Calculated properties

According to TPSS, MgHg3O2S2 [C2] (remark: doubtful: it includes the strain energy of another functional's geometry) has a Hg2OS–Mg2OS mixing energy (I-42d endmembers as reference) of -4.685 meV/atom.